First-principles data

At the r²SCAN level, SrCaVTaO<sub>6</sub> [Pmmm, #47] (remark: doubtful: it includes the strain energy of another functional's geometry) shows an energy of mixing from Sr2VTaO6 and Ca2VTaO6 in the P4/mmm structure of 0.634 meV/atom.
At the EAM (force field) level, Co<sub>2</sub>Pd<sub>3</sub>PtNi<sub>2</sub> [Amm2, #38] shows a shear modulus (Hill average) of 58.68 GPa, a Young's modulus (Hill average) of 159.3 GPa, a highest zone-centre vibration of the computed cell of 258.4 cm⁻¹, an energy of mixing from CoPt2Ni and CoPd2Ni in the Cmmm structure of 6.253 meV/atom, a Poisson's ratio (Hill average) of 0.357 and a longitudinal speed of sound in a polycrystal of 4.694 km/s.
At the LDA level, ordered Ga<sub>0.4</sub>Al<sub>0.6</sub>As(100) [Imm2, #44] (film 6.1 angstroms in thickness) shows an electron affinity of 5.12 eV.
At the PBE+D3(BJ) level, a sheet of TiSnS<sub>4</sub> [P2/m, #10] (1 layer thick) shows an electron affinity of 6.29 eV.
According to PBE, PdAl<sub>2</sub>(111) [Fm-3m, #225] (film 17.2 angstroms in thickness) has a work function of 4.07 eV.
At the r²SCAN level, rock salt scandium nitride(110) (film 8.0 angstroms in thickness) (remark: doubtful: it includes the strain energy of another functional's geometry) shows a surface energy of 3.10 J/m².
According to PBE+D3(BJ), an As<sub>Te</sub> center in a sheet of TlGaSeTe (doped with 11.1% arsenic) has a density of states within about 0.4 eV of the Fermi level of 0.119 states/eV per atom.
At the PBE level, a neutral Rh vacancy in LiRh [P-6m2] (36-atom cell) (remark: doubtful) shows a density of states within about 0.4 eV of the Fermi level of 0.678 states/eV per atom.
At the PBEsol level, a V<sub>Zn</sub><sup>0</sup> center in ZnAl<sub>2</sub> [P-3m1, #164] (Zn-rich limit, 24-atom supercell) (remark: doubtful) shows a formation energy of 0.53 eV.
At the PBEsol level, ordered Ta<sub>0.5</sub>Nb<sub>0.5</sub>Te<sub>4</sub> [P422, #89] shows a formation energy of -0.29 eV per atom.
At the SevenNet-0 (machine-learned potential) level, La<sub>4</sub>AgAuCu<sub>2</sub>Se<sub>8</sub> [P2, #3] shows a highest zone-centre vibration of the computed cell of 193.0 cm⁻¹.
According to PBEsol, a (001) film of RuCoSi<sub>2</sub> (~9 Å thick, outermost Ru replaced by Ir) has a work function of 4.75 eV.
According to PBEsol+D3(BJ), a sheet of In3GaTe4 [Pm] (1 layer) (remark: doubtful) has an electron affinity of 4.11 eV.
According to PBE+D3(BJ), a sheet of Sb2Se3 [Pnma] (2 layers) has a hole mass (harmonic mean over directions) of 0.781 m_e.
At the LDA level, neutral antisite S on the Se sublattice (site 2 of 2) in monoclinic In₃TeSeS [Cm] (36-atom cell) shows a computed widest gap near the Fermi level of 0.230 eV and a computed gap between filled and empty levels of 0.230 eV.
According to AM05, a Ga<sub>Sn</sub> center (site 3 of 3) in ordered Sn<sub>0.25</sub>Si<sub>0.75</sub> [R3, #146] (1/6 substitution) (remark: doubtful: it includes the strain energy of another functional's geometry) has a substitution energy of 0.07 eV.
According to revPBE, a (110) film of iron mononitride (FeN) (~9 Å thick, outermost Fe replaced by Al) has a work function of 4.31 eV.
At the PBE level, Li<sub>2</sub>TaO<sub>2</sub> [P-3m1, #164] shows a density of states within about 0.4 eV of the Fermi level of 0.163 states/eV per atom.
According to PBEsol+U, a (001) slab of nickel oxide (NiO) [Fm-3m, #225] (film 12.3 angstroms in thickness) (remark: doubtful) has a density of states within about 0.2 eV of the Fermi level of 0.819 states/eV per atom.
According to LDA, the (11-20) surface of InGaBAs3 [P3m1] (3.9 Å film) has an ionization potential of 5.43 eV.
According to PBEsol, CaPbTe<sub>2</sub> [R-3m, #166] has a mean electron effective mass of 0.18 electron masses.
According to HSEsol, ordered PbS<sub>0.5</sub>Se<sub>0.5</sub>(110) [P4/mmm, #123] (film 6.0 angstroms in thickness) has an ionization potential of 4.76 eV.
According to EAM (force field), the (10-10) surface of hcp Al [P63/mmc] (14.8 Å film) has a surface energy of 0.90 J/m². Measurements on Al (phase not stated) find a mean surface energy of 1.08 J/m² (at melting point).
According to PBE, HfTa<sub>2</sub>NbC<sub>3</sub> [R3m, #160] has a lattice constant a of 3.181 Å and a lattice constant c of 30.79 Å.